First-principles data

r2SCAN+rVV10 predicts that trigonal Ra<sub>3</sub>SeTe<sub>2</sub> [P-3m1] has an electron effective mass in the ab plane of 0.41 mₑ and an electron m* (∥ c) of 0.42 mₑ.
DFT (r2SCAN) gives monoclinic CdSO4·H2O [P21/c] an electron effective mass m* along a direction tilted 11° from the reciprocal axis a* of 0.51 mₑ, a b-axis electron effective mass of 0.52 mₑ and an electron effective mass along a direction 11° from [001] of 0.56 mₑ.
DFT (r2SCAN) predicts that triclinic Cs<sub>2</sub>O<sub>13</sub>P<sub>4</sub>Ti [P-1] has an a-axis electron effective mass of 3.5 mₑ.
DFT (r2SCAN) predicts that tetragonal Ag<sub>2</sub>BInSe<sub>4</sub> [I-4] has an electron effective mass in the ab plane of 0.13 mₑ and an electron m* (∥ c) of 0.12 mₑ.
r2SCAN+U predicts that orthorhombic Co<sub>2</sub>MgMn<sub>2</sub>O<sub>8</sub> [Imm2] has an a-axis electron effective mass of 1.6 mₑ, a b-axis electron effective mass of 1.6 mₑ and an electron m* (∥ c) of 5.2 mₑ.
DFT (r2SCAN) gives bikitaite (LiAlSi<sub>2</sub>O<sub>6</sub>·H<sub>2</sub>O) [P1] an effective mass of electrons at an angle of 15° to [011] of 0.54 mₑ and an effective mass of electrons in the plane perpendicular to that direction of 0.52 mₑ.
r2SCAN+rVV10 gives triclinic C<sub>28</sub>H<sub>24</sub>CoN<sub>6</sub>O<sub>8</sub> [P-1] an effective mass of electrons at an angle of 3° to [101] of 8.7 mₑ and an effective mass of electrons at an angle of 12° to [10−1] of 46 mₑ.
r2SCAN+rVV10 predicts that trigonal Br<sub>6</sub>RbSrTm [P-31c] has an electron effective mass in the ab plane of 3.1 mₑ and an electron m* (∥ c) of 15 mₑ.
DFT (r2SCAN) predicts that LuTa3O9 [P21/m] has a b-axis electron effective mass of 0.79 mₑ, an electron effective mass along a direction 26° from [001] of 1.2 mₑ and an electron effective mass m* along a direction tilted 26° from the reciprocal axis a* of 3.5 mₑ.
r2SCAN+rVV10 predicts that Ag2CdIBr3 [P1] has an electron effective mass along a direction 15° from [001] of 0.26 mₑ and an effective mass of electrons in the plane perpendicular to that direction of 0.29 mₑ.
r2SCAN+U+rVV10 predicts that trigonal Br<sub>6</sub>CsSrV [P312] has an electron effective mass in the ab plane of 12 mₑ and an electron m* (∥ c) of 12 mₑ.
DFT (r2SCAN) gives monoclinic Ca<sub>2</sub>CuF<sub>8</sub> [C2/m] a b-axis electron effective mass of 10 mₑ and a m<sub>e</sub>* (31° from c*) of 13 mₑ.
DFT (r2SCAN) gives Cs3NaHg2H8 [P-3m1] an electron effective mass in the ab plane of 0.33 mₑ and an electron m* (∥ c) of 2.7 mₑ.
r2SCAN+U+rVV10 predicts that rhombohedral Br<sub>6</sub>K<sub>2</sub>MnPb [R-3] has an electron effective mass in the ab plane of 1.1 mₑ and an electron m* (∥ c) of 1.1 mₑ.
r2SCAN+rVV10 gives orthorhombic BiBrO<sub>2</sub>Ra [Cmcm] an electron m* (∥ c) of 0.46 mₑ, an a-axis electron effective mass of 0.74 mₑ and a b-axis electron effective mass of 1.3 mₑ.
r2SCAN+U gives trigonal Cl<sub>6</sub>LiNaU [P-31c] an electron effective mass in the ab plane of 45 mₑ.
r2SCAN+rVV10 predicts that triclinic ordered BaSe<sub>1.5</sub>S<sub>0.5</sub> [P1] has a b-axis electron effective mass of 0.089 mₑ, an electron effective mass m* along a direction tilted 19° from the reciprocal axis a* of 7.8 mₑ and a m<sub>e</sub>* (3° from c*) of 13 mₑ.
r2SCAN+rVV10 gives monoclinic Ag<sub>2</sub>Na<sub>2</sub>NpTe<sub>4</sub> [C2/m] an electron effective mass m* along a direction tilted 8° from the reciprocal axis a* of 3.3 mₑ, a b-axis electron effective mass of 3.3 mₑ and an electron effective mass along a direction 8° from [001] of 6.9 mₑ.
DFT (r2SCAN) predicts that MgGa2O4 [R3m] has an electron effective mass in the ab plane of 0.29 mₑ and an electron m* (∥ c) of 0.28 mₑ.
r2SCAN+rVV10 predicts that orthorhombic K<sub>4</sub>Se<sub>8</sub>Sn<sub>3</sub> [Ccce] has a b-axis electron effective mass of 0.34 mₑ, an a-axis electron effective mass of 0.70 mₑ and an electron m* (∥ c) of 0.74 mₑ.
DFT (r2SCAN) predicts that triclinic AsBaCr<sub>2</sub>O<sub>10</sub> [P-1] has an effective mass of electrons at an angle of 21° to [11−1] of 8.3 mₑ, a m<sub>e</sub>* (19° from c*) of 14 mₑ and an effective mass of electrons at an angle of 20° to [1−1−1] of 31 mₑ.
r2SCAN+U gives trigonal InMnO<sub>6</sub>Pa [P312] an electron effective mass in the ab plane of 7.8 mₑ and an electron m* (∥ c) of 44 mₑ.
DFT (r2SCAN) predicts that Ba2TmO3Cl [P4/nmm] has an electron effective mass in the ab plane of 0.53 mₑ and an electron m* (∥ c) of 2.6 mₑ.
DFT (r2SCAN) gives monoclinic rubidium dichromate [P2<sub>1</sub>/c] an electron effective mass at 2° from the a axis of 21 mₑ and a b-axis electron effective mass of 45 mₑ.
r2SCAN+U+rVV10 predicts that monoclinic Cl<sub>8</sub>MnPbSr<sub>2</sub> [P2/m] has a b-axis electron effective mass of 0.77 mₑ, an electron effective mass along a direction 5° from [001] of 1.3 mₑ and an electron effective mass m* along a direction tilted 5° from the reciprocal axis a* of 7.6 mₑ.
DFT (r2SCAN) gives monoclinic BMgNaO<sub>3</sub> [C2/c] a m<sub>e</sub>* (20° from c*) of 0.38 mₑ, a b-axis electron effective mass of 0.55 mₑ and an electron effective mass at 20° from the a axis of 0.56 mₑ.
r2SCAN+rVV10 predicts that orthorhombic Ge<sub>2</sub>O<sub>7</sub>S [Pmn2<sub>1</sub>] has an a-axis electron effective mass of 0.41 mₑ, an electron m* (∥ c) of 0.55 mₑ and a b-axis electron effective mass of 0.88 mₑ.
r2SCAN+U predicts that rhombohedral Bi<sub>2</sub>MgMnO<sub>6</sub> [R3] has an electron effective mass in the ab plane of 0.96 mₑ and an electron m* (∥ c) of 1.0 mₑ.
r2SCAN+rVV10 predicts that orthorhombic B<sub>2</sub>Rb<sub>2</sub>S<sub>5</sub> [Pnma] has an electron m* (∥ c) of 0.86 mₑ, an a-axis electron effective mass of 2.8 mₑ and a b-axis electron effective mass of 36 mₑ.
r2SCAN+rVV10 predicts that orthorhombic BeBrI [Ima2] has an a-axis electron effective mass of 0.58 mₑ, an electron m* (∥ c) of 0.79 mₑ and a b-axis electron effective mass of 1.2 mₑ.
r2SCAN+rVV10 predicts that tetragonal InLa<sub>5</sub>Te<sub>8</sub> [I-4] has an electron effective mass in the ab plane of 0.65 mₑ and an electron m* (∥ c) of 0.95 mₑ.
DFT (r2SCAN) predicts that orthorhombic F<sub>7</sub>Mg<sub>2</sub>NaSr [Imma] has a b-axis electron effective mass of 0.54 mₑ, an a-axis electron effective mass of 0.55 mₑ and an electron m* (∥ c) of 0.56 mₑ.